{"compound": "monoclinic HfO₂", "system": "complex of an interstitial H atom and Sc incorporated on the Hf sublattice, net spin 1 μB at charge +1 and 0 μB at charge 0", "method": "DD-r2SCAN", "remark": "such values missed their lab check", "effective phonon energy at charge +1, +1/0 configuration coordinate [meV]": 26, "Franck–Condon relaxation energy in charge state 0 after a vertical transition from charge state +1 [eV]": 1.38, "HR factor, q = 0, starting at the q = +1 geometry": 42, "effective phonon energy at charge 0, +1/0 configuration coordinate [meV]": 29, "emission FWHM at 0 K for electron capture in charge state +1 [eV]": 0.54}